Simulation summary

crystal  space group  theory  permittivity at 633 nm (ε1)  permittivity at 633 nm (ε2)
Pd6AgBi2  C2/m  r2SCAN  -4.9  19
monoclinic Fe₂Ni₂Ir  C2/m  r2SCAN  -8.7  31